DFT results

Q: What does DFT (PBEsol) give for monoclinic NbGaO4 (space group C2/m) (+1.5% biaxial strain in the (001) plane, other dimensions held) (remark: without LO-TO splitting)?
A: The top optical phonon is 882 cm⁻¹.

Task: estimate the r2SCAN meta-GGA result for hexagonal SnTi (space group P6/mmm).
Answer: density of states within about 0.2 eV of the Fermi level 0.510 states/eV per atom, spin polarisation near the Fermi level 1.90 %, largest spin moment on one atom 0.762 μB, Drude plasma energy (mean over directions) 3.142 eV, Drude plasma energy (in the basal plane) 3.370 eV and Drude plasma energy (along c) 2.625 eV

Q: What does AM05 give for tetragonal V3NbY4Si4 (space group I-42m) (on the lattice of Sc4NbV3Si4)?
A: The net moment is 0.01 μB per atom.

Q: What does DFT (PBEsol) give for orthorhombic Pd5NiGeSi2 (space group Amm2)?
A: The bulk modulus is 191 GPa.

Task: estimate the DFT (PBEsol) result for CaIn3 (space group Pm-3m).
Answer: Drude plasma energy (mean over directions) 7.266 eV, resistivity times mean free path, ρλ (mean over directions) 9.986 10⁻¹⁶ Ω m², Poisson's ratio (Hill average) 0.256, longitudinal speed of sound in a polycrystal 3.469 km/s, transverse speed of sound in a polycrystal 1.986 km/s and elastic Debye temperature 225.0 K

Q: What does PET-OMAD-S (machine-learned potential) give for CaCdAgIn (space group F-43m)?
A: The shear modulus (Hill average) is 17.73 GPa, the Young's modulus (Hill average) is 47.86 GPa, the elastic constant C11 is 62.70 GPa, the elastic constant C12 is 48.41 GPa, the elastic constant C44 is 32.01 GPa and the Poisson's ratio (Hill average) is 0.350.

Q: What does HSE06 hybrid DFT give for trigonal ordered ScAl0.5Ga0.5WO6 (space group P-3)?
A: The volume is 10.6 Å³ per atom.

Q: What does HSEsol give for Cd2MgZn3S6 (space group P1)?
A: The calculated band gap is 2.84 eV.

Q: What does DFT (PBEsol) give for orthorhombic SnSi3CGe3 (space group Pmm2)?
A: The volume is 19.6 Å³ per atom.

Q: What does TM give for ZrIrCu (space group Cmcm) (at 20 GPa)?
A: The volume is 14.8 Å³ per atom.

Task: estimate the N12 result for cubic CoGeSi (space group F-43m).
Answer: bulk modulus 163 GPa

Task: estimate the r2SCAN meta-GGA result for cubic Mo3V (space group Fm-3m) (remark: doubtful: two programs disagree under PBEsol).
Answer: electron-phonon coupling constant λ 0.267

Q: What does DFT (PBEsol) give for MgBiO3 (space group R-3)?
A: The hole mass (harmonic mean over directions) is 1.663 m_e, the shear modulus (Hill average) is 66.11 GPa, the Young's modulus (Hill average) is 168.5 GPa, the elastic constant C11 is 223.1 GPa and the elastic constant C12 is 85.71 GPa.

Q: What does r2SCAN meta-GGA give for orthorhombic AuPd4 (space group Immm) (+1% biaxial strain in the (010) plane)?
A: The calculated band gap is 0.00 eV.

Q: What does DFT (PBEsol) give for trigonal Mg2CaP2O8 (space group P-3)?
A: The shear modulus (Hill average) is 30.80 GPa, the Young's modulus (Hill average) is 82.77 GPa, the elastic constant C11 is 137.8 GPa, the elastic constant C12 is 61.98 GPa and the elastic constant C13 is 66.64 GPa.

Task: estimate the SevenNet-l3i5 (machine-learned potential) result for tetragonal Ni2HfSi3 (space group P-4m2).
Answer: volume 14.9 Å³ per atom

Task: estimate the SCAN0 result for cinnabar (HgS) (space group P3221) (+0.8% biaxial strain in the (11-20) plane).
Answer: calculated smallest direct gap 3.231 eV
In the lab, unstrained HgS (α (cinnabar), P3121) shows a band gap of 2.03 eV (298 K, direct).

Task: estimate the r2SCAN meta-GGA result for Ag2SnSeTe2 (space group Cmc21).
Answer: lowest optical phonon at the zone centre (negative if imaginary) 21.82 cm⁻¹, mean lattice thermal conductivity at 300 K 0.775 W/(m K) and mean lattice thermal conductivity at 300 K with a single isotope of each element 0.778 W/(m K)

Q: What does DFT (PBEsol) give for La2Ni2Al (space group Immm)?
A: The volume is 20.0 Å³ per atom.

Q: What does HSE06 hybrid DFT give for tetragonal In4TaHf (space group P4/mmm) (+2% biaxial strain in the (001) plane, other dimensions held)?
A: The calculated band gap is 0.00 eV.

Q: What does HSE06 hybrid DFT give for tetragonal ordered HgGe0.5Si0.5As2 (space group I-4) (-2% uniaxial strain along [001])?
A: The calculated band gap is 0.00 eV.

Task: estimate the r2SCAN meta-GGA result for orthorhombic GaAlCO (space group Pmm2).
Answer: volume 11.6 Å³ per atom

Task: estimate the r2SCAN meta-GGA result for tetragonal InHg2AgS4 (space group I-42m) (+2% uniaxial strain along [001]).
Answer: mean transverse strain -0.866 %

Task: estimate the DFT-LDA result for V2NiSi2 (space group P4/mbm).
Answer: density of states within about 0.2 eV of the Fermi level 0.827 states/eV per atom